Calculated properties

formula, symmetry, system, theory, remark, enthalpy of formation [eV/atom]
CHfNZr, P3m1, (1+1) SL, LDA, -, -1.4
ordered HfSi0.5Ge0.5O4, Cmmm, (2+2) SL, PBEsol, -, -2.9
ordered Sr0.5Ba0.5Hf0.5Zr0.5O3, P4mm, (1+1) SL, MACE-MPA-0 (machine-learned potential), -, -3.4
AsBInN, R3m, -, r2SCAN, -, -0.2
MoNbSSeTe2, P3m1, (1+1) SL, PBE, doubtful: it includes the strain energy of another functional's geometry, -0.6
ordered Ba0.5Sr0.5ZrO3, P4/mmm, -, MACE-MPA-0+D3(BJ) (machine-learned potential), -, -3.4
AuCu3-type Sn3Th, -, -, SCAN, doubtful: it includes the strain energy of another functional's geometry, -0.5
ordered Al0.5In0.5B2P2As, P-4m2, (1+1) SL, PBEsol, -, -0.1
ordered ZnS0.5Te0.25Se0.25, P-4m2, (1+1) SL, PBEsol, -, -0.6
GeTi, F-43m, -, MACE-MPA-0 (machine-learned potential), -, 0.5
OTl2, -, 2D slab, PBEsol, -, -0.5
GeHfO8SiSn, I-4, (1+1) SL, AM05, doubtful: it includes the strain energy of another functional's geometry, -2.3
BrF2La2Sb, P4mm, -, revPBE+D3(BJ), doubtful: it includes the strain energy of another functional's geometry, -2.7
AgCuIn5Sn, P4mm, (1+1) SL, BLYP, -, 0.1
TaWZr, Imma, -, r2SCAN, -, 0.3
Cu2GeLi4Sb, P-4m2, (2+2) SL, MACE-MPA-0 (machine-learned potential), -, -0.4
CMo2NRuTi, Pmm2, (2+2) SL, PBEsol, -, -0.4
AgAuCs2O2, C2/m, (1+1) SL, r2SCAN+D3(BJ), -, -0.9
C4HfNbTa2V2, Pc, (2+2) SL, r2SCAN, -, -0.7
Cr2Se2Te, -, 2D slab, LDA, -, -0.2
Al2Co2TiW, Imm2, (1+1) SL, PBEsol, doubtful: it includes the strain energy of another functional's geometry, -0.3
Sc2Ta2AuAg, Cm, -, PBEsol, doubtful: it includes the strain energy of another functional's geometry, -0.1
KLaHfSnO6, P4mm, 1 + 1 superlattice, PBEsol, -, -2.8
ordered AlSb0.5As0.5, Pmc2_1, (1+1) SL, PBE, -, -0.3
Co2IrPtSi4, Pm, (1+1) SL, MACE-MPA-0 (machine-learned potential), -, -0.6
NbMoSe4, Cm, -, LDA, doubtful: it includes the strain energy of another functional's geometry, -0.8
AsLiSe2, Cm, -, MS2, doubtful: it includes the strain energy of another functional's geometry, -0.6
GeS4Sb2, -, 2D slab, MACE-MPA-0 (machine-learned potential), doubtful: it includes the strain energy of another functional's geometry, -0.2
BCd, P6_3/mmc, -, PBEsol, -, 0.6
Ag4S4Ti, I-42m, -, PBEsol, -, -0.5
CdPb3Se4, R-3m, -, PBE, doubtful: it includes the strain energy of another functional's geometry, -0.5
VWSi2C4, P3m1, 1 + 1 superlattice, vdW-DF-cx, doubtful: it includes the strain energy of another functional's geometry, 0.2